Calculated properties

α-cristobalite SiO2(101) with 4.9 single silanols per nm², reaction Ge-O-H* + TiCl4 → Ge-O-TiCl3* + HCl (next cycle's ligand exchange; following O-H* + GeCl4 → O-GeCl3* + HCl and then O-GeCl3* + H2O → O-GeCl2(OH)* + HCl and then O-GeCl2(OH)* + H2O → O-GeCl(OH)2* + HCl and then O-GeCl(OH)2* + H2O → O-Ge(OH)3* + HCl; the grafted Ge is bonded to one O of the surface), 1.63 nm² cell | r²SCAN+rVV10 | length of the newly formed Ti–O bond in the product: 1.76 angstrom